Crystal; Space group; Theory; Remark; Result
fcc Pt(110)/monoclinic Ga₂O₃(100) interface; -; r2SCAN+rVV10; this method failed a lab check: work of separation; work of separation (WoS) 1.09 J m⁻²
Fm-3m Au(110) on Ia-3 Mg3P2(110); -; r2SCAN+rVV10; -; "minimum atom–atom distance between film and substrate 2.36 Å; interface dipole potential step ΔV 0.875 eV"
CoFeB₂; Pmc2₁; r²SCAN; -; B0 278 GPa
cubic BaF₂(110)/cubic ScNiBi(110) interface, coincidence cell 2; -; r2SCAN+rVV10; -; "work of separation (WoS) 0.670 J m⁻²; minimum atom–atom distance between film and substrate 2.08 Å; interface dipole potential step ΔV -2.79 eV"